Within TASK, Y_Al point defect close to the interface of amorphous Al2O3 on amorphous InGa3Zn2O8 (a-InGa3Zn2O8 side, 0.2 Å from interface 1, site with 5 O nearest neighbors) (remark: one site in one model; shallow levels aren't counted) is found to have a Fermi-level-independent charge state in the band gap of amorphous InGa3Zn2O8 of 0.00 e.